crystal	system	method	remark	result
amorphous SiO2 with 4.1 OH/nm²	reaction O-H* + MoOCl4 → O-MoOCl3* + HCl at a full inhibitor layer of trimethoxy(propyl)silane (bound by Si(nPr)(OMe)3 + H* → SiC5H13O2* + CH4O; 2.8 per nm²), slab cell with a surface area of 1.45 nm²	optB88-vdW//r2SCAN+rVV10	not checked against measurements; one patch of a glass that a learned potential made; the slab has a lower form	energy of the transition state with respect to the separated reactants 2.33 eV; reaction barrier from the adsorbed state 3.00 eV; E_TS(inhibited) − E_TS(uninhibited), each at its best site 2.75 eV; energy of the adsorbed products relative to the separated reactants 1.94 eV; ΔE_r for non-interacting reactants going to non-interacting products 1.20 eV
bare Ru(0001)	reaction [CH3S]* + Ru(EtCp)2 → EtCp* + [CH3S]Ru(EtCp) (Ru(EtCp)2 = bis(ethylcyclopentadienyl)ruthenium) at a full inhibitor layer of methanethiol (bound by MeSH → CH3S* + ½ H2; 6.3 per nm²), 1.57 nm² cell	optB88-vdW//r2SCAN+rVV10	not checked against measurements; from a constrained structure, not a true saddle	energy of the transition state with respect to the separated reactants 3.81 eV; reaction barrier from the adsorbed state 4.49 eV
NH2/NH-terminated amorphous Si3N4 (4.3 NH2/nm², 4.3 NH/nm²)	reaction N-H* + MoCl5 → N-MoCl4* + HCl at a full inhibitor layer of CF3COOH (bound by CF3COOH + NH2* → C2O2F3* + NH3; 3.4 per nm²), slab cell with a surface area of 1.16 nm²	rev-vdW-DF2//r2SCAN+rVV10	not checked against measurements; its edge-sharing tetrahedra may be unusually reactive; one patch of a glass that a learned potential made; the slab has a lower form	energy of the transition state with respect to the separated reactants 1.63 eV; reaction barrier from the adsorbed state 2.13 eV; E_TS(inhibited) − E_TS(uninhibited), each at its best site 2.46 eV; energy of the adsorbed products relative to the separated reactants -0.12 eV; ΔE_r for non-interacting reactants going to non-interacting products 0.07 eV
amorphous Al2O3 with 7.2 OH/nm²	reaction O-H* + BuCCH → O-(BuCCH·H)* (BuCCH = 1-hexyne), slab cell with a surface area of 1.11 nm²	HSE06-D3(BJ)//r2SCAN+rVV10	r2SCAN+rVV10 missed its lab check on barriers; one patch of a glass that a learned potential made; other bonds change too; the slab has a lower form	energy of the transition state with respect to the separated reactants 0.58 eV
bare W(110) surface	reaction Hf(NMe2)4 → Hf(NMe2)3* + NMe2* (Hf(NMe2)4 = tetrakis(dimethylamido)hafnium) at a full inhibitor layer of ethanol (bound by EtOH → C2H5O* + ½ H2; 6.7 per nm²), slab cell with a surface area of 1.48 nm²	rev-vdW-DF2//r2SCAN+rVV10	not checked against measurements; a higher saddle may lie on the way; the inhibitors move aside, over an unknown barrier	energy of the transition state with respect to the separated reactants 3.48 eV; reaction barrier from the adsorbed state 4.08 eV; E_TS(inhibited) − E_TS(uninhibited), each at its best site 6.48 eV